Q: What does ωB97X-D3(BJ) give for gaseous WF5(OiPr)⁺ (doublet, cation of: pentafluoro(isopropoxo)tungsten) (remark: the ion is at best metastable)?
A: The center-to-ligand d_min(W–F) is 1.795 angstrom, the maximum centre-to-ligand W–F distance is 1.836 angstrom, the W–O distance is 2.034 angstrom, the minimum bond angle θ(F–W–F) is 89 °, the largest angle subtended at W by two F atoms is 172 ° and the minimum bond angle θ(F–W–O) is 83 °.